Calculated properties

Within LC-ωPBE-D3(BJ)/SMD//B3LYP-D4, the H3PO4-facilitated splitting of the Si–N linkage of Si(NH2)2(OH)-N(SiH3)2 (a molecular model of silicon nitride) by water in aqueous media (3 further explicit waters, etchant at 1 mol/L, associative path) (remark: this method missed its lab check) is found to have a free energy of adduct intermediate IM3 with respect to the isolated reactants at 25 °C of -60.0 kJ/mol, a ΔG of adduct intermediate IM4 with respect to the separate reactants at 25 °C of -66.8 kJ/mol, a relative Gibbs energy of transition state 5 (Si–O scission, 25 °C, separated reactants = 0) of -27.0 kJ/mol, a Gibbs free energy of the fifth intermediate (adduct) relative to the separated reactants at 25 °C of -54.7 kJ/mol, a Gibbs energy of the sixth transition state relative to the separated reactants (Si-O forms, 25 °C) of -16.2 kJ/mol and a Gibbs free energy of intermediate 6 (adduct) relative to the separated reactants at 25 °C of -32.8 kJ/mol.
Si nitride Si-N bond cleavage by HF2⁻ (Si(NH2)2F-NHSiH3 cluster, aqueous phase) (3 further explicit waters, etchant at 1 mol/L, associative path) was studied in ωB97M-V/C-PCM//B3LYP-D4 (remark: this method missed its lab check), where its free energy of adduct intermediate IM3 with respect to the isolated reactants at 25 °C equals 16.0 kJ/mol, its Gibbs free energy of the fourth transition state (H transfer) relative to the separated reactants at 25 °C equals 25.7 kJ/mol, its ΔG of adduct intermediate IM4 with respect to the separate reactants at 25 °C equals 23.0 kJ/mol, its relative Gibbs energy of transition state 5 (Si–N scission, 25 °C, separated reactants = 0) equals 25.1 kJ/mol and its ΔG of the product complex vs. separated reactants (25 °C) equals -41.6 kJ/mol.